At the LAK on r²SCAN geometries level, an O atom (bonded to 2 In, 1 Ga and 1 Zn at 1.85 to 2.26 Å) in InGaZnO4 in a low-density amorphous state at 4.75 g/cm³ (defect-free quenched configuration #8) (remark: such values missed their lab check; a learned potential made the glass) shows a NQCC C_Q for ¹⁷O of 3.35 MHz.